Computed values

Calculations on SrRbCl3 (Pnma) with r2SCAN+SOC (remark: doubtful: it includes the strain energy of another functional's geometry) yield a formation energy from the elements of -2.6 eV/atom.
With WC, we obtain for IrCs4S2O2 (P-1) (remark: doubtful: it includes the strain energy of another functional's geometry) a formation energy from the elements of -1.0 eV/atom.